Computed values

La3TiAs5 (space group P63/mcm) by PBE → formation energy per atom -1.26 eV/atom